{"formula": "SiH₂I₂ on unpassivated, bare Ti(0001)", "case": "coverage 0.84 per nm², reacted: split into SiH (on Ti), H (on Ti) and 2 × I (on Ti), 1 Si-H and 2 I-Si bonds opened", "xc": "vdW-DF2", "shortest bond from adsorbate Si to surface Ti [Å]": 2.51}